{"compound": "AuAg4In(11-20) slab", "space_group": "P3m1, #156", "system": "7.4 Å film", "method": "r2SCAN", "DOS within ~0.2 eV of EF [states/eV per atom]": 0.305}